DFT results

With hybrid DFT (HSE06), we obtain for Cl on O's site in amorphous In-Ga-Zn oxide (In:Ga:Zn = 3:1:1) (remark: a learned potential made the glass; not checked against measurements) a standard deviation σ of the site-resolved reaction energies for filling oxygen vacancies of charge 0 from ½Cl2 to give defects of charge +1 with the Fermi level at the bottom of the conduction band of 0.62 eV and a standard deviation σ of the site-resolved reaction energies for filling oxygen vacancies of charge +2 from ½Cl2 to give defects of charge +1 with the Fermi level at the bottom of the conduction band of 0.57 eV.
Calculations on a surface O atom (bonded to 3 Ru, and to Al of the adsorbate; 0.2 Å above the adsorbate-free surface's top heavy atom) beside intact adsorbed AlHMe2 on O-precovered Ru(0001) (0.25 ML, hcp sites, 2×2) (adsorbate coverage of 0.99 per nm²) with RPBE ΔSCF on r2SCAN+rVV10 geometries (remark: its lab check passed, but had no case like this; partly dissociated, with a bond stretched by over 18%; at best metastable, as a reacted form is lower) yield an O 1s BE (vs. EF, one-point calibration to experiment) of 530.54 eV.
With rev-vdW-DF2, we obtain for the band of the bend of CH bonded to two C and Hf (mixed with the C-C stretch of CH bonded to two C and Hf; the 4th highest in wavenumber of 6 such; 2 modes per cell) at the reacting site after the step O-H* + O-Hf(C5H5)(NMe2)2* → (O)2Hf(C5H5)(NMe2)* + HNMe2 (earlier: HfCp(NMe2)3 binds at O-H and loses NMe2 as HNMe2) on amorphous SiO2 surface with 4.1 OH groups per nm² (1.5 nm² supercell) (remark: not checked against measurements; one small patch, and a learned potential made the glass; the product may have lower forms) an IR band intensity per simulation cell (electric field along the surface normal) of 19 km/mol.
Calculations on the reaction C2H5O* + H2 → C2H6O + H* at a full inhibitor layer of iodoethane (bound by EtI + H* → C2H5* + HI; 4.5 per nm²) on amorphous Al2O3 with 7.2 OH per nm² (1.11 nm² cell) with r2SCAN+rVV10 (remark: this method missed its lab check on layers' densities and losses; a lower path may exist; one patch of a glass that a learned potential made; the slab has a lower form) yield an activation barrier relative to the adsorbed state of 1.66 eV and an ETS − E(separated reactants) of 1.54 eV.
With r2SCAN+rVV10, we obtain for O3 on an otherwise clean Cu(100) surface (coverage 0.99 per nm², reacted: split into O (on Cu) and O2 (on Cu), 1 O-O bond opened) (remark: this method missed its lab check; other products may be lower) an adsorption energy with surface reaction, referenced to the gas-phase molecule (exothermic negative) of -5.79 eV.
Calculations on the reaction H2O2 + Al(OH)2(NHAl(OH)2(H2O))(H2O) → Al(OH)2(OOH)(H2O) + Al(OH)2(NH2)(H2O) in water (1 M in pure H2O, no dissociation, no explicit solvent waters) with r2SCAN-D4/SMD//B3LYP-D4 (remark: checked against only a few measurements) yield a ΔG at 25 °C of -17.9 kJ/mol.
Calculations on the reaction N-H* + Ru(EtCp)2 → N-Ru(EtCp)* + EtCpH (Ru(EtCp)2 = bis(ethylcyclopentadienyl)ruthenium) at a full inhibitor layer of benzotriazole (bound by benzotriazole + NH2* → C6H4N3* + NH3; 3.4 per nm²), less one molecule per cell, on amorphous Si3N4 surface with 4.3 NH2 nm⁻² and 4.3 NH nm⁻² (1.16 nm² surface unit cell, gas-phase pressure of 10 Pa) with transition-state theory on optB88-vdW//r2SCAN+rVV10 (remark: not checked against measurements; its edge-sharing tetrahedra may be unusually reactive; one patch of a glass that a learned potential made; the slab has a lower form; with estimated vibrations) yield an Arrhenius activation energy of the reaction from the adsorbed state at 250 °C of 2.73 eV, a base-10 logarithm of the unimolecular rate constant from the adsorbed state in s⁻¹ at 250 °C of -13.4, a log10 of the reverse rate constant in s⁻¹ at 250 °C of 5.9, an Arrhenius desorption energy E_des of the gaseous product, T = 250 °C of 0.84 eV, a log10 of the rate coefficient for desorption of the gaseous product in s⁻¹ at 250 °C of 10.3 and a log10 of the reaction probability per surface collision at 250 °C of -19.4.
With optB86b-vdW, we obtain for monolayer WSe2 on a polar monolayer of α-In2Se3-type Ga2Se3 (2×2 on √3×√3 cells, rotated by 30°, the polar layer strained to fit, the polar layer's dipole away from WSe2, which lies on its sixfold side) (remark: not checked against measurements) an interlayer binding energy per unit area of 19.31 meV/Å^2 and an interlayer distance between facing atomic planes of 3.420 Å.
With HSE06 on r2SCAN+rVV10 geometries, we obtain for a free-standing (001) film of 6 cation layers cut from polar orthorhombic (Pca21) HfO2 (polar axis c, with 2 × (O replaced by 2 F) on each face per 26 Å² cell, faces named by its polarization as cut) (remark: not checked against measurements) a bulk energy difference ΔE, parent phase minus monoclinic (P21/c) phase of 72.4 meV per cation.
With transition-state theory on PBEsol, we obtain for a single Rh adatom at an A-type step on Rh(111) (remark: the same calculation in r2SCAN+rVV10 missed its lab check on barriers) a hopping rate per path for step descent at 25 °C of 0.37 s⁻¹, a hopping rate per path for step descent at 100 °C of 140 s⁻¹, a hopping rate per path for step descent at 250 °C of 120000 s⁻¹ and a hopping rate per path for step descent at 400 °C of 4.9e+06 s⁻¹.
With r2SCAN on HSE06 geometries, we obtain for Sn on Si's site next to interstitial C in diamond cubic Si (space group Fd-3m) (charge +1, spin 1/2, about Cs symmetry, nucleus: C with 3 Si at 1.78 to 1.83 Å, part of the defect and with the most spin) (remark: sensitive to the k-mesh; rough, as it's sensitive to the k-mesh; in a test radical the isotropic part was over 25% off the all-electron value) a ¹³C Fermi contact term a of 94.7 MHz and a dipolar part of the ¹³C hyperfine interaction, (A∥ − A_iso)/2 of 47.9 MHz.
With ωB97M-V//ωB97X-D3(BJ), we obtain for the B(SiCl3)Cl + Cl channel of gas-phase B(SiCl3)Cl2 dissociation (remark: not checked against measurements) a BDE at 0 K of 5.14 eV.
Calculations on NH2* → NH* + H* on the Al-terminated θ-CuAl2(001) surface with RPBE//rev-vdW-DF2 yield an activation energy (Ea) relative to the adsorbed reactant state of 1.27 eV.
With r2SCAN+rVV10//rev-vdW-DF2, we obtain for the reaction Rh(acac)(CO)2* → Rh(CH3C(O)CC(CH3)O)(CO)2* + H* on Al/Rh-terminated RhAl(110) (acac: acetylacetonate) (remark: this method puts whole depositions too far uphill) a reaction energy relative to isolated adsorbed species, without coadsorbate interactions of -0.24 eV.
With ωB97M-V/SMD//B3LYP-D4, we obtain for the aqueous oxidation of the Si-B bond of SiH2(OH)-BH3⁻ (a cluster model of boron-doped silicon) by peracetic acid (3 further explicit waters, etchant at 1 mol/L, one-step oxidation) (remark: this method missed its lab check) a G_rel of the reactant complex (RC) at 25 °C, with the infinitely separated reactants set to zero of 18.0 kJ/mol, a Gibbs energy of activation Δ‡G at 25 °C referenced to the separated reactants (Si–O and B–O bond making, Si–B and O–O bond breaking) of 106.9 kJ/mol and a Gibbs free energy of the product complex relative to the separated reactants at 25 °C of -480.5 kJ/mol.
With DFT (LDA), we obtain for NbOI2-structured monolayer NbOCl2 (relaxed from a polar initial structure) (remark: not checked against measurements) a VBM energy with the top-side vacuum level set to zero of -6.114 eV and an E_CBM w.r.t. the vacuum above the top surface of -5.471 eV.